Within phonons at Γ and the response to a field (r2SCAN), half-Heusler TiPtGe (F-43m) is found to have a DC dielectric constant specified in the AMSET settings of 22.5 and an effective polar phonon frequency in energy units of 32 meV. ordered Hf0.5Ti0.5O2 (P21212, orthorhombic) was studied in at 1064 nm, r2SCAN carried to HSE06's gap by Miller's rule, where its d_max at 1064 nm for E(2ω) ∥ E(ω) equals 2.42 pm/V, its orientationally averaged second-order non-linear coefficient d for a 1064 nm pump equals 1.77 pm/V and its nonlinear optical figure of merit d²/n³ for phase matching at 1064 nm equals 0.25 pm²/V². Within Eliashberg theory (on r2SCAN's linear response, with PBEsol's spin-orbit correction), Ta4GaC2 (Cmcm, orthorhombic) is found to have a r2SCAN electronic specific heat coefficient γ, including any spin-orbit correction of 6.76 mJ/(mol K²), a T_c (anisotropic Eliashberg, r2SCAN, any SOC correction included) of 0.2 K, an electron-phonon mass enhancement parameter λ of 0.37, a superconducting T_c within the isotropic approximation to Eliashberg theory of 0.2 K, a r2SCAN London penetration depth λ_L in the clean limit, including any SOC correction of 76 nm and a ξ_clean (r²SCAN, incl. spin-orbit coupling correction, if any) of 2602 nm. rhombohedral holmium oxyfluoride (temperature: 300) was studied in PBEsol, where its c-axis lattice thermal conductivity at room temperature (BTE, PBEsol) equals 4.45 W m⁻¹ K⁻¹. CdZnSeS (R3m, rhombohedral) was studied in r²SCAN, where its LTC in the direction of easiest heat flow at room temperature from the phonon Boltzmann equation at the r2SCAN level equals 5.88 W m⁻¹ K⁻¹. Within r²SCAN, Hf2TiO6 (P42/mnm) is found to have a bulk modulus K of 229 GPa. Within Boltzmann equation in r2SCAN, Y2ZrO5 (C2/m, monoclinic) (temperature: 300) is found to have an average lattice thermal conductivity at room temperature from the Boltzmann transport equation with r2SCAN of 3.65 W m⁻¹ K⁻¹, a κ_lat along the lowest-conductivity axis (T = 300 K, r²SCAN) of 2.79 W m⁻¹ K⁻¹, a maximum-to-minimum directional phonon thermal conductivity ratio at room temperature from the r²SCAN functional of 1.65, a mean phonon Γ/ω (r2SCAN, 300 K) of 3.5 % and a relative coherence contribution to the lattice thermal conductivity at room temperature (BTE, r2SCAN) of 16.05 %. MnFe3O5 (Cmcm, orthorhombic) was studied in Boltzmann equation in r2SCAN+U (remark: without scattering by spins), where its lattice thermal conductivity anisotropy κ_max/κ_min at room temperature (r2SCAN+U, BTE) equals 1.86, its lowest directional κ_L at room temperature (r2SCAN+U, phonon BTE) equals 3.74 W m⁻¹ K⁻¹ and its κ_l,avg at room temperature from r²SCAN+U equals 5.15 W m⁻¹ K⁻¹. FeSi-type ruthenium monosilicide was studied in PBEsol, with HSE06's band energies, where its acoustic-mode share of the resistance to electron transport, to the nearest 5 percent equals 30 %, its electron transport lifetime τ_tr equals 11 fs, its μ_e (best axis, full e–ph matrix elements) equals 9 cm2/V·s, its thermopower magnitude at an electron density of 10¹⁸ cm⁻³ from the same model equals 760 μV/K, its m*_DOS (electrons, HSE06 bands) equals 15.25 mₑ and its μ(m*_DOS/m_0)^(3/2) for electrons equals 540 cm2/V·s. TiNb5C5 (C2/m, monoclinic) was studied in PBEsol, where its Allen–Dynes logarithmic average frequency equals 32.6 meV, its London magnetic penetration depth of the defect-free crystal equals 66 nm, its ξ_clean equals 644 nm and its electron–phonon coupling constant times mean square phonon energy equals 818 meV². Mg2CdZnS4 (I-42m, tetragonal) was studied in HSE06, where its lattice thermal conductivity κ_a at room temperature (Boltzmann transport, HSE06 hybrid functional) equals 11.54 W m⁻¹ K⁻¹, its κ_ph,b (300 K, HSE06 BTE) equals 11.54 W m⁻¹ K⁻¹, its BTE-predicted c-direction phonon thermal conductivity κ_ph at room temperature in HSE06 equals 8.64 W m⁻¹ K⁻¹, its thermal-conductivity-weighted median phonon mean free path at room temperature from HSE06 BTE calculations equals 141.6 nm, its direction-averaged LTC in the isotopically pure limit at room temperature (phonon BTE at the HSE06 level) equals 10.91 W m⁻¹ K⁻¹ and its Γ_4ph/Γ_total of heat-carrying modes (300 K, BTE, HSE06) equals 9.8 %. ScAlCO (P63mc, hexagonal) was studied in PBEsol, with HSE06's band energies, where its μ(m*_DOS/m_0)^(3/2) for electrons equals 250 cm2/V·s, its electron mobility along the c axis of a tetragonal, trigonal or hexagonal crystal equals 35 cm2/V·s and its conduction-band valley factor equals 5.4. MgTi3N4 (Pm-3m, cubic) was studied in G0W0@r2SCAN, where its τ_e at 2 eV (G₀W₀) equals 3.0 fs, its G0W0 electron inelastic mean free path at 2 eV equals 0.63 nm, its G0W0 electron inelastic mean free path at 5 eV equals 0.5 nm, its τ_h at 2 eV (G₀W₀) equals 9.2 fs and its inelastic scattering length of holes at 2 eV in the G0W0 approximation equals 3.7 nm. Within r²SCAN, HfIrSn (P-62m, hexagonal) is found to have a formation energy from the elements of -0.75 eV per atom. Within r2SCAN+rVV10, Cu4TiTe4(211) (P-43m, cubic) (remark: may be polar) is found to have a surface energy per unit area of 0.57 J m⁻². Within r2SCAN+rVV10, SrZnBi2 (I4/mmm) is found to have a ρ of 8.10 g/cm3, an E_compound − E_competing phases of 18 meV per atom, an atomization energy per atom of 2.72 eV per atom and a density of states at the Fermi level of 0.16 per eV per atom. Within r²SCAN, K3Sr3Zn (Imm2) is found to have a formation energy from the elements of 0.09 eV per atom. Within r²SCAN, Cs2LiTmCl6 (Fm-3m, cubic) is found to have a formation energy from the elements of -2.47 eV per atom. Ti5C4O (R-3m) was studied in r²SCAN, where its formation energy from the elements equals -1.37 eV per atom. gadolinium molybdate (Gd2Mo3O12) (C2/c, monoclinic) was studied in Meep, on r2SCAN+U with the gap of HSE06, where its extinction ratio of the wire-grid polariser at a wavelength of 365 nm equals 0.1 dB and its wire-grid transmittance T at λ = 365 nm equals 96 %. Within r2SCAN+U, Ni2V2O7 (P21/c) is found to have a MFP above which phonons contribute half of κ_L at room temperature from the Boltzmann transport equation with r²SCAN+U of 71.0 nm and a 4-phonon to total scattering rate ratio τ_4ph⁻¹/τ_tot⁻¹ for heat-carrying modes (phonon BTE, r2SCAN+U, 300 K) of 3.3 %. Within Meep, on r2SCAN, Ta3AlB8 (P6/mmm, hexagonal) is found to have an extinction ratio of the wire-grid polariser at a wavelength of 365 nm of 29.2 dB and a wire-grid transmittance T at λ = 365 nm of 66 %. K3Ge3N5 (P-1) was studied in r²SCAN, where its LTC in the direction of easiest heat flow at room temperature from the phonon Boltzmann equation at the r2SCAN level equals 4.34 W m⁻¹ K⁻¹. Within r²SCAN, ScTe5 (P21/c, monoclinic) is found to have a bulk modulus K of 10 GPa. Within HSE06+D3, chromium trioxide (CrO3) (Ama2, orthorhombic) is found to have a calculated minimum vertical gap between the valence and conduction bands of 3.78 eV, a ρ of 2.92 g/cm3 and an E_compound − E_competing phases of 219 meV per atom. In the lab, it shows an optical gap of 2.0 eV (crystalline) and a density of 2.82 g/cm³ (single crystal, X-ray density, X-ray diffraction). GeSi7 (P-43m) was studied in Boltzmann equation in r2SCAN, where its relative coherence contribution to the lattice thermal conductivity at room temperature (BTE, r2SCAN) equals 0.37 %, its r2SCAN Boltzmann-transport lattice thermal conductivity anisotropy (highest/lowest direction) at room temperature equals 1.00, its minimum principal component of κ_ph(300 K) from the BTE at the r²SCAN level equals 68.61 W m⁻¹ K⁻¹, its mean phonon Γ/ω (r2SCAN, 300 K) equals 0.3 % and its average lattice thermal conductivity at room temperature from the Boltzmann transport equation with r2SCAN equals 68.61 W m⁻¹ K⁻¹. Mn3Fe4 (I4/mmm, tetragonal) was studied in r2SCAN+DMFT at 600 K with a fixed double counting, paramagnetic, from the conductivity under 0.5 eV, where its ħω_p (DMFT, σ(ω) integrated from 0 to 0.5 eV) equals 4.86 eV. Li2Ti3O7 (P21/m) was studied in Boltzmann equation in r2SCAN, where its relative coherence contribution to the lattice thermal conductivity at room temperature (BTE, r2SCAN) equals 16.87 %, its r2SCAN Boltzmann-transport lattice thermal conductivity anisotropy (highest/lowest direction) at room temperature equals 3.17, its minimum principal component of κ_ph(300 K) from the BTE at the r²SCAN level equals 2.16 W m⁻¹ K⁻¹, its mean relative spectral width of the phonon modes at room temperature from Boltzmann transport theory at the r²SCAN level equals 3.31 % and its isotropic average of the lattice thermal conductivity at room temperature at the r2SCAN level equals 4.72 W m⁻¹ K⁻¹. CaNi2Sn (P63/mmc) was studied in r²SCAN, where its formation energy from the elements equals -0.33 eV per atom. Ca2BiScO6 (P21/c, monoclinic) was studied in r2SCAN+rVV10, where its LTC in the direction of easiest heat flow at room temperature from the phonon Boltzmann equation at the r2SCAN level equals 4.91 W m⁻¹ K⁻¹. PaSc2Fe(001) (Cmcm, orthorhombic) (NSP calculation) was studied in r²SCAN, where its vacuum work function equals 3.18 eV. Mg2OS (Pmmn, orthorhombic) was studied in Boltzmann equation in the hybrid HSE06, where its proportion of lattice thermal conductivity due to interband phonon tunnelling at room temperature (Boltzmann transport, HSE06) equals 5.07 %, its κ_ph anisotropy ratio (max/min, 300 K, HSE06-BTE) equals 1.89, its LTC in the most thermally resistive direction at room temperature from the phonon Boltzmann equation at the HSE06 level equals 5.87 W m⁻¹ K⁻¹, its average frequency-normalised phonon broadening at room temperature at the HSE06 level equals 1.9 % and its average lattice thermal conductivity at room temperature (HSE06) equals 8.18 W m⁻¹ K⁻¹.